formula & symmetry & case & theory & remark & ΔE_sub [eV] \\
\hline
orthorhombic Zr₃WN₆ & Cmc2₁ & Nb_W center, site fraction 1/4 & r2SCAN+SOC & doubtful: it includes the strain energy of another functional's geometry & 0.54 \\
B2 PdCu & Pm3̄m & Re_Cu center, site fraction 1/16 & LDA & doubtful: it includes the strain energy of another functional's geometry & 0.82 \\
orthorhombic CoNi₃GeSi₃ & Pmm2 & Ag_Ni center (10-fold site), site fraction 1/12 & BEEF-vdW & doubtful: it includes the strain energy of another functional's geometry & 2.31 \\
tetragonal MgNi₄P₂ & P4₂/mnm & Cd_Mg center, site fraction 1/4 & r2SCAN+SOC & - & 1.69 \\
orthorhombic Ga₂Al₃P₄Sb & Imm2 & As_P center (site 3 of 4), site fraction 1/12 & r2SCAN+D3(BJ) & - & 0.18 \\
hexagonal CdZn₂S₃ & P6₃mc & Au_Zn center (site 2 of 2), site fraction 1/16 & LDA & doubtful: it includes the strain energy of another functional's geometry & 2.59 \\
tetragonal LaYPd₆ & P4/mmm & Ta_Y center, site fraction 1/4 & PET-OMAD-S (machine-learned potential) & - & 0.99 \\
triclinic Nb₂MoO₈ & P1 & Sn_Nb center (site 2 of 2), site fraction 1/6 & optPBE-vdW & doubtful: it includes the strain energy of another functional's geometry & 6.20 \\
Ga2NAs & Pm & P substituting for N (site 3 of 3), 1 in 6 & SCAN+rVV10 & doubtful: it includes the strain energy of another functional's geometry & -0.60 \\
rhombohedral PtPd₃Ga₄ & R3 & Co_Pd center, site fraction 1/12 & PET-OMat-S (machine-learned potential) & - & 1.06 \\
trigonal silicon carbide (SiC) & P3m1 & S_C center (site 2 of 5), site fraction 1/20 & LDA & doubtful: it includes the strain energy of another functional's geometry & 2.11 \\
BaMgPdZn & R3m & Cd substituting for Mg, 1 in 8 & r2SCAN & - & -0.04 \\